With r2SCAN, we obtain for a Zn atom (neighbours O at 1.95, 2.00, 2.05 and 2.29 Å; nearest metal Ga at 2.75 Å; 1.85 Å from the defect) at an O vacancy (charge +1; the missing O was bonded to 1 Ga and 3 Zn; nearest metals Ga at 1.8 Å, Zn at 1.9 Å, Zn at 2.1 Å, Zn at 2.6 Å and Ga at 3.1 Å) in amorphous InGaZnO_x (In/Ga/Zn molar ratio 1/3/6) (remark: a learned potential made the glass; this form is never the stable one in HSE06) a s-like net spin within the atom's PAW radius of 0.050 electrons, an atomic p spin population (PAW sphere) of 0.043 electrons and a spin-up minus spin-down d occupation in the atom's PAW sphere of 0.007 electrons.
Calculations on cyclo[CCCHCHCH]* ⟶ CCHCHCHC* on RhAl(110) with mixed Al/Rh termination with r2SCAN+rVV10//rev-vdW-DF2 (remark: the same calculation in rev-vdW-DF2 missed its lab check) yield a transition-state energy relative to the adsorbed reactant of 0.95 eV.
With ωB97M-V/C-PCM//B3LYP-D4, we obtain for the aqueous cleavage of the Ge-Cl bond of Ge(OH)3-Cl by HF with H3O⁺ (3 further explicit waters, etchant at 1 mol/L, its parts already together, associative path) (remark: this method missed its lab check; the change with temperature is unreliable) a log10 of the Eyring rate constant per bond (s⁻¹) at 80 °C and 1 M preassociated etchant of 2.0.
Calculations on the surface reaction BH$_{3}$_ads → BH$_{2}$_ads + H_ads on Ir(111) with 7.8 × 10¹⁴ cm⁻² of preadsorbed F (surface cell area 1.03 nm²) with harmonic transition-state theory on rev-vdW-DF2 (remark: this method missed its lab check on clean surfaces' barriers; no saddle was found on the path) yield a log10 k$_{f}$(200 °C) in s⁻¹ of 10.8, a log10 k$_{f}$(300 °C) in s⁻¹ of 11.4, a log10 k$_{f}$(400 °C) in s⁻¹ of 11.8 and a log10 of the site-normalized backward rate constant in s⁻¹ at unit coverages, 300 °C of 12.5.